Calculated properties

Mg$_2$CdSe$_3$ (Cmc2$_1$), (110) slab | r²SCAN+rVV10 | IP: 6.5 eV